[DFT-r2SCAN] LuNbN2 (space group P63/mmc): softest optical mode frequency at q = 0 (negative if unstable) = 86.47 1/cm
[LAK] zinc-blende MgSe (space group F-43m): volume per atom = 26.5 Å3/atom